Simulation summary

According to MACE-MPA-0 (machine-learned potential), RuNbO4 (Cmmm) has a compression modulus of 203 GPa.